Calculated properties

Crystal; Functional; Remark; Result
Nb₃B₄(001) on a CsPbCl₃(110) substrate, lattice match 2; r2SCAN+rVV10 with HSE06 band edges; this method failed a lab check: a barrier's change between two metals on one substrate; Schottky barrier Φ_p 0.359 eV
Nb₂Se(001) on a RbSmS₂(0001) substrate; r2SCAN+rVV10 with HSE06 band edges; "this method failed a lab check: a barrier's change between two metals on one substrate; 4f levels left out"; "Schottky barrier Φ_n 2.80 eV; Schottky barrier Φ_p 0.292 eV"